Calculated properties

Mg2NiCl6 [C2/m]
functional: r2SCAN+U+rVV10
hole DOS mass mdh: 4.8 mₑ
effective density of states at the valence band edge at 300 K: 2.6e+20 cm⁻³
energy separation to the next valence band of the same spin: 0.05 eV

SrThBr6 [Pmma]
functional: r2SCAN+rVV10
hole DOS mass mdh: 2.9 mₑ
effective density of states at the valence band edge at 300 K: 1.2e+20 cm⁻³
splitting of the top two valence bands: 0.00 eV

Tl2Te2O5 [P21/c]
functional: r2SCAN+rVV10
hole DOS mass mdh: 2.9 mₑ
effective density of states at the valence band edge at 300 K: 1.3e+20 cm⁻³
splitting of the top two valence bands: 0.00 eV

ScIrCl6 [C2]
functional: r2SCAN+rVV10
hole DOS mass mdh: 4.4 mₑ
effective density of states at the valence band edge at 300 K: 2.3e+20 cm⁻³
splitting of the top two valence bands: 0.12 eV